amorphous Si3N4 with 4.3×10¹⁴ cm⁻² NH2 and 4.3×10¹⁴ cm⁻² NH, reaction PH3 → PH2* + H* (with the H going to the surface's N, opening one of the surface's Si-N bonds), A = 1.16 nm², P = 10 Pa by transition-state theory on HSE06-D3(BJ)//r²SCAN+rVV10 (remark: r2SCAN+rVV10 missed its lab check on sticking probabilities; an unconfirmed saddle; its edge-sharing tetrahedra may be unusually reactive; one patch of a glass that a learned potential made; the saddle may be that of another motion; the slab has a lower form; with estimated vibrations) => Arrhenius parameter Ea for the rate constant from the adsorbed state at 250 °C 0.98 eV, log k (base 10, k in s⁻¹) for the surface reaction from the adsorbed state at 250 °C 1.5, lg(k_rev/s⁻¹), T = 250 °C 6.0, log10 of forward reaction events per site per second at 250 °C, disregarding the reverse reaction -5.7
gas-phase dissociative ionization e⁻ + WCp(CO)(NO) → WCp(CO)⁺ + NO + 2 e⁻ by ωB97M-V//ωB97X-D3(BJ) (remark: not checked against measurements; far from the other functionals; a ground state's spin is unsure) => 0 K thermochemical limit for the reaction 10.07 eV